DFT results

We ran r²SCAN on oxygen vacancy (V_O) close to the interface between amorphous La2O3 and amorphous HfO2 (3.2 Å deep in the a-HfO2 layer measured from interface 1, bonded to 4 Hf) (remark: one site in one model; a metastable level in HSE06; the same calculation in HSE06 missed its lab check) and found that its (+1/0) charge transition level above the VBM of amorphous La2O3 is 2.71 eV.
When an O vacancy with 2 of its neighboring O swapped for 2 N, near the a-La2O3/a-SiO2 interface (a-La2O3 side of interface 1, d = 0.5 Å) is calculated with TASK (remark: one site in one model; a metastable level in HSE06; involves a charge at which the stack's own anions bond to each other; the same calculation in HSE06 missed its lab check), the (+2/+1) charge transition level above the VBM of amorphous La2O3 is 0.93 eV.